DFT results

- KMnCl3 (P-1), neutral Cl vacancy (site 3 of 3), 30-atom cell: r2SCAN (remark: doubtful: the run may have ended in a false, metastable or unconverged electronic or spin state) average outward movement of the atoms coordinating the defect site 0.437 angstrom, largest displacement magnitude among host-lattice atoms 0.452 angstrom
- Rh$_4$Y$_2$MgP$_3$ (C222, No. 21): r2SCAN DOS near E$_F$ (about ±0.4 eV) 0.412 states/eV per atom
- SrCaPdGa (Amm2), (110) surface, 10.7 Å film: HSEsol DOS near E$_F$ (about ±0.2 eV) 0.513 states/eV per atom
- SrBaNH (Cm, No. 8): r2SCAN (remark: doubtful) electron effective mass m* 0.58 m₀
- Nb$_2$TaSi$_4$Ge$_2$ (P1, No. 1): PBEsol polycrystalline longitudinal sound velocity 6.864 km s⁻¹, polycrystalline shear wave velocity 4.227 km s⁻¹, Debye characteristic temperature from elastic data 565.0 K
- HfNb2Al2 (P4/mbm): r2SCAN lattice parameter a 7.196 angstrom, c 3.445 angstrom
- HfZrIr4Zn2 (P4/mmm), neutral Ir vacancy, 32-atom cell: LDA DOS near E$_F$ (about ±0.4 eV) 0.284 states/eV per atom
- CuCoTi$_2$ (Fm$\bar{3}$m, No. 225), (110) surface, film thickness 8.4 Å: vdW-DF3-opt2 DOS near E$_F$ (about ±0.2 eV) 1.028 states/eV per atom
- Ga$_5$BAs$_6$ (Cm, No. 8), neutral missing arsenic atom (site 3 of 6), 72-atom supercell, referenced to the pure elements: HSE06 (remark: doubtful: it includes the strain energy of another functional's geometry) E$_{form}$ 3.41 eV
- AlGa$_2$Sb$_3$ (Cm, No. 8), neutral missing antimony atom (next to 2 Al and 2 Ga), 36-atom supercell, referenced to the pure elements: r2SCAN (remark: doubtful) E$_{form}$ 3.42 eV
- Al$_3$NiPt$_2$ (P$\bar{4}$m2, No. 115): HSE03 DOS near E$_F$ (about ±0.4 eV) 0.389 states/eV per atom
- Ag4TiSe4 (I-4): M08-SO theoretical width of the largest electronic gap close to E$_F$ 3.847 eV, theoretical E$_{gap}$ (HOMO-LUMO) 3.847 eV
- Fe$_4$Mn$_3$ (C2/m, No. 12): PBEsol lattice parameter a 16.12 angstrom, unit cell dimension b 3.914 angstrom, c 2.386 angstrom, mass per unit volume 8.617 g/cm^3, mean distance to the closest neighbouring atom 2.386 angstrom, ∠(a, c) of the conventional cell 96.25 deg
- Li2AgAsSe4 (I-42m): r2SCAN E$_f$ -0.59 eV per atom
- Cu$_2$Au$_3$Pd$_3$ (Immm, No. 71), (100) surface, film thickness 7.8 Å: r2SCAN+SOC DOS near E$_F$ (about ±0.2 eV) 0.467 states/eV per atom
- Pb2HfZr5O14 (Pm): SevenNet-l3i5+D3(BJ) (machine-learned potential) mixing energy relative to PbZr$_3$O$_7$ and PbHf$_3$O$_7$ in the P21/m structure 0.403 meV per atom
- Sc5C (R-3m), (11-20) surface, 9.8 Å film: PBEsol work function φ 3.11 eV
- LiK$_2$Sb (Cmcm, No. 63), neutral missing potassium atom, 32-atom supercell, referenced to the pure elements: r2SCAN+rVV10 (remark: doubtful: it includes the strain energy of another functional's geometry) E$_{form}$ 1.95 eV
- pyrite-type MgO$_2$, gold dopant on a magnesium site, 1/16 substitution: PBEsol net spin magnetization integrated over the cell 1 μ_B, highest spin magnetic moment among all atomic sites 0.449 μ_B
- Ti$_5$Ge$_3$ (P6$_3$/mcm, No. 193), copper dopant on a germanium site, 1/12 substitution: LDA (remark: doubtful: it includes the strain energy of another functional's geometry) substitution energy 2.17 eV
- In$_2$ScCu$_3$O$_6$ (C2/m, No. 12): PBEsol (remark: doubtful) ε$_s$ 10.8
- AlPd$_7$Ge$_2$ (I4/mmm, No. 139), neutral aluminum-on-germanium antisite defect, calculated in a cell of 30 atoms: r2SCAN DOS near E$_F$ (about ±0.4 eV) 0.273 states/eV per atom
- Ga$_2$In$_5$CdAs$_6$Sb$_2$ (Cm, No. 8), dopant pair: middle: MACE-MPA-0 (machine-learned potential) defect pairing energy (negative when pairing is favourable) 0.027 eV
- Ga$_2$Ba$_3$Ge$_2$ (Immm, No. 71), lead dopant on a gallium site, 1/10 substitution: r2SCAN DOS near E$_F$ (about ±0.4 eV) 0.373 states/eV per atom